First-principles data

Mg2ZrO4 (I41/amd), Na substituting for Mg, 1 in 8 by DFT (r2SCAN) => length of lattice vector a 6.152 angstrom, cell parameter along the c axis 8.676 angstrom, mean dopant-site bond length (CN = 6) 2.271 angstrom, ΔV/V (per-atom volumes) 2.050 %
Al3AgNi (I4mm), indium-for-aluminum substitution (next to 4 Ag and 8 Al), 1 in every 15 substituted by DFT (r2SCAN) => length of lattice vector a 2.809 angstrom, cell parameter along the c axis 18.87 angstrom, mean dopant-site bond length (CN = 12) 2.961 angstrom, ΔV/V (per-atom volumes) 2.533 %
Ge7S3SeTe3 (P1) by DFT (PBEsol) => length of lattice vector a 3.962 angstrom, unit cell dimension b 4.176 angstrom, cell parameter along the c axis 19.71 angstrom
Sc5Si6 (P2/m) by DFT (r2SCAN) => length of lattice vector a 3.701 angstrom, unit cell dimension b 3.943 angstrom, cell parameter along the c axis 13.52 angstrom